First-principles data

When the neutral nitrogen interstitial in cubic LaAg5 (F-43m) (24-site supercell) is calculated with PBEsol, the DOS near EF (about ±0.4 eV) is 0.448 states/eV per atom.
When gallium-site sodium in gallium nitride (GaN) (1 of 18 replaced) is calculated with PBEsol, the reflectance R at λ = 589 nm is 14.30 %, the real part of the complex refractive index at 589 nm is 2.184, the extinction coefficient κ (λ = 589 nm) is 0.236 and the real part of the complex refractive index at 193 nm is 2.713.
When a neutral Li vacancy in RbLi2YCl6 (R-3) (40-atom cell, from the pure elements) is calculated with r2SCAN (remark: doubtful: it includes the strain energy of another functional's geometry), the E_f is 5.46 eV.
We ran r2SCAN on a (001)-oriented surface of monoclinic LaIn3Bi2 (C2/c) (18.4 Å slab) and found that its WF is 3.95 eV.